When AlCuTe₂ (I-42d) is calculated with r2SCAN+rVV10, the mean atomic volume is 27.0 Å³/atom.
We ran r2SCAN on LuNaS₂ (10-14) (R-3m) and found that its surface energy per unit area is 0.53 J/m².
We ran our DFT code (PBE) on the +0.7% strained Rh₃Au/Os(0001) surface at 10000 Pa and 150 °C and found that its minimum exchange energy with the second layer is 1.01 eV, its activation energy for O + H is 1.21 eV and its log10(cleaning time/s) is 0.16.
When Al2O3: the α-Al2O3(0001) surface with 1 O and 3 H added, structure f0bbce is calculated with our DFT code (PBEsol), the energy relative to the starting structure is -0.54 eV.
We ran r2SCAN+rVV10 on BaBe₂N₂ (001) (I4/mcm) (another cut) (remark: may be polar) and found that its surface energy per unit area is 1.83 J/m².
When YCu3P2 (P-3m1) is calculated with r2SCAN, the mean atomic volume is 14.9 Å³/atom.
When Al₂Er (P6/mmm) is calculated with r2SCAN, the mean atomic volume is 20.2 Å³/atom.
We ran our DFT code (PBE, 216 sites) on NV⁻ in diamond with cap Si+Si+Si at (+0.3, +0.3, 0)% strain and found that its axial zero-field splitting (ZFS) constant D is 1865 MHz, its rhombic zero-field splitting parameter E is 1.73 MHz, its ¹³C isotropic hyperfine constant a at the C1 site is 102 MHz and its dipolar part b of the ¹³C hyperfine tensor at C1 is 26.2 MHz.
We ran VASP (PBE) on Ga₁₄In₂₂N₃₆:Ca (thickness 400 nm, background doping 1e17 cm⁻³) and found that its defect level above the VBM is 0.1232 eV, its log10 of the Shockley–Read–Hall lifetime is -3.01 s, its open-circuit voltage Voc is 1.14 V and its PCE is 20.7 %.
When charge-neutral VV in 3C-SiC with germanium in the cap position and tin in the back position at an applied strain of (+0.5, +0.5, +0.5)% is calculated with VASP (PBE), the axial zero-field splitting (ZFS) constant D is 1467 MHz, the ¹³C isotropic hyperfine constant a at the C1 site is 67.9 MHz and the dipolar part b of the ¹³C hyperfine tensor at C1 is 19.4 MHz.
We ran VASP (PBEsol with hybrid band edges) on Si with 35% Ge, doped with 10^16.7 cm⁻³ B and 10^17 cm⁻³ C, grown at 600 °C with 10^−1 bar of hydrogen, annealed at 300 °C and found that its log₁₀ of the free-hole density nh in cm⁻³ is 16.69 and its thermodynamic supersaturation is 1.16 eV.
We ran r2SCAN on orthorhombic Au₂Pb (001) (another cut) and found that its surface energy per unit area is 0.63 J/m².
We ran PBE on the (211) surface of CsCl-type MgPd (Pm-3m) and found that its surface energy per unit area is 1.23 J/m².
We ran HSE06 on Br₂InNa (R-3m) and found that its calculated direct band gap is 3.29 eV.
When Ge₄Mo₃Si₂ (Pnma) (compare: mixture) is calculated with LDA, the calculated Kohn–Sham gap in the local-density approximation (LDA) is 0.00 eV.
We ran r2SCAN on F₆GePb (R-3) and found that its mean atomic volume is 12.6 Å³/atom.